DFT results

## AlF3 in the amorphous phase, ligand transfer F* + Hacac → acac* + HF, which hands acac to a top Al atom (originally bonded to 5 F), lateral cell area of 1.39 nm²
rev-vdW-DF2//r2SCAN+rVV10 results
remark: r2SCAN+rVV10 missed its lab check on barriers; a higher saddle may lie on the way; a lower path may exist; one site of one small amorphous model; the barrier may be largely the molecule's release from another site; the product has a lower form
overall energy barrier, desorption included (largest energy rise from any state to any later state): 2.56 eV

## (10-10)-oriented LaCl3 surface, ligand transfer Cl* + Sn(acac)2 → acac* + SnCl(acac), which hands acac to a top La atom (originally bonded to 8 Cl), lateral cell area of 1.96 nm²
ωB97M-V//r2SCAN+rVV10 results
remark: r2SCAN+rVV10 missed its lab check on barriers; a more strongly bound state lies off this path
overall energy barrier, desorption included (largest energy rise from any state to any later state): 0.87 eV

## inward migration of nitrogen at the Si/Ti-terminated (210) surface of TiSi, axes b < c < a, the most weakly bound atom of an adsorbed layer of 10.3 N atoms/nm² (10 per cell), with the others left on the surface, from its most stable site up to 2.15 Å deep to that 2.15 to 4.3 Å deep
BEEF-vdW on rescaled rev-vdW-DF2 geometries results
remark: not checked against measurements; the layer reconstructs the surface, and other reconstructions may be lower
overall activation barrier E_a (not ZPE-corrected): 1.95 eV

## near-surface H out-diffusion in Cu(100), H coverage 15.4 nm⁻² (9 per cell), least strongly bound atom, lowest-energy site at depth 2.15–4.3 Å → lowest-energy subsurface site at depth ≤ 2.15 Å, others stay on the surface
rev-vdW-DF2 results
remark: not checked against measurements; metastable, as a structure with another adatom moved lies lower; the saddle leads to a state with another adatom moved
overall activation barrier E_a (not ZPE-corrected): 0.23 eV
barrier zero-point correction ΔZPE: 0.05 eV
pre-exponential factor at 300 °C: 7e+12 s⁻¹